Simulation summary

crystal	system	functional	remark	isotropic hyperfine coupling constant of ¹⁷⁷Hf [MHz]	axial hyperfine constant b of hafnium-177 with A∥ = a + 2b [MHz]
monoclinic HfO2	substitutional tungsten impurity at the hafnium site (W_{Hf}), charge 0, spin 1, about C1 symmetry, nucleus: Hf with 7 O at 2.05 to 2.24 Å, 3.42 Å from the atom with the most spin	r²SCAN on HSE06 geometries	hardly checked against measurements for such a metal; the isotropic part lacks core polarization	5.30	0.19